MoW2Si6 [C2/m, monoclinic], -0.5% (010) biaxial strain; MACE-MPA-0 (machine-learned potential) (remark: without LO-TO splitting); ω_max(Γ) 405 cm-1
Al5Ta [P6_322, hexagonal]; PET-MAD-S 1.6 (machine-learned potential); enthalpy of formation -0.2 eV per atom
AlYO3 [R-3c, rhombohedral]; HSE06@PBE; calculated bandgap 7.0 eV
GaAl2P3 [Cmc21], Cmc21 order with 33% unlike pairs; HSE06@PBE; calculated smallest direct gap 2.549 eV
PtCu [Pm-3m]; MACE-MPA-0 (machine-learned potential); atomic volume 14 Å3/atom
Mg3S2Se [I-4m2, tetragonal]; PBE+D3(BJ); enthalpy of formation -1.3 eV per atom
MgCdZn2O4 [Cm], -1% biaxial strain in the (001) plane; PBE; longest Cd–neighbour distance in the first coordination sphere 2.200 angstrom; out-of-plane strain normal to (001) 1.109 %
Fe3CoB4 [C2221]; PET-OMat-S (machine-learned potential); bulk modulus 255 GPa
ScSi2NbO8 [I-4m2]; r²SCAN; electron effective mass m* 2.10 m₀
MnAg2Si [Fm-3m, cubic]; r²SCAN (remark: doubtful: the cell is unstable against strain in DFT); second-order elastic constant C11 89.84 GPa; second-order elastic constant C12 106.5 GPa; second-order elastic constant C44 47.54 GPa
Hf3C2 [P6_3/mmc, hexagonal], under 3 GPa; LDA (VWN); calculated bandgap 0.0 eV
Co2Pd [C2/c, monoclinic]; PBEsol; atomic volume 12 Å3/atom
HfZrSi2O8 [I-4m2], at 5 GPa; WC; calculated bandgap 4.8 eV
Ga3PAsSb [P3m1], -1.5% biaxial strain in the (0001) plane; PBEsol; total energy per atom referenced to zero strain 5.321 meV per atom; avg. in-plane stress (+ = tension) -2.324 GPa
Sn2Cu3Ag3 [Pm, monoclinic], -1.6% uniaxial deformation along [001]; PBEsol+D3; average DOS within approximately ±0.4 eV of the Fermi level 0.263 states/eV per atom
Nb4TiCN4 [R3m], at 2.5 GPa; r2SCAN+D3(BJ)-ATM; calculated bandgap 0.0 eV